Computed values

At the r2SCAN+rVV10 level, the (101) face of tetragonal ZrNa2Cl6 in P42/mnm shows a surface energy of 0.23 J/m2.
According to r²SCAN, the (001) face of monoclinic Cu3AgO4 in P2/m (slab: large) has an adsorption energy of F by r2SCAN of 0.87 eV.
According to HSE, rocksalt LaP in Fm-3m has a formation energy of -1.79 eV/atom. Measurements on it find a formation enthalpy of -72.2 kcal/mol (NaCl type).
At the r2SCAN+rVV10 level, EuMg3(BF4)8 in C2/m shows a shear modulus of 20 GPa and a Young's modulus of 49 GPa.
According to r²SCAN, tetragonal Pt6Mn5Sb5 in I-4 (elements: metals) has an energy of the cheapest swap of two unlike atoms of 0.52 eV.
According to HSE, CaCd(AsO4)(OH) in Pnnm has a theoretical band gap of 4.29 eV.
According to r²SCAN, triclinic Hf4As8O27 in P1 has an electron self-trapping energy of 1.59 eV, a depth of the self-trapped electron's level of 3.05 eV and a self-trapping energy of an electron on a metal or metalloid of 1.59 eV.
At the HSE level, tetragonal TiZn2O4 in I-42d shows a theoretical band gap of 4.97 eV. As measured, TiZn2O4 (cubic inverse spinel, Fd-3m) has an optical gap of 3.44 eV (direct Tauc plot, phase assigned within multiphase powder, diffuse reflectance Tauc plot).